{"compound": "C2/m NbAs2(20-1) on R3m MoS2(0001), fit 2", "method": "r2SCAN+rVV10 with HSE06 band edges", "remark": "this method failed a lab check: a barrier's change between two metals on one substrate", "n-type barrier height [eV]": 0.774, "p-type barrier height [eV]": 0.637}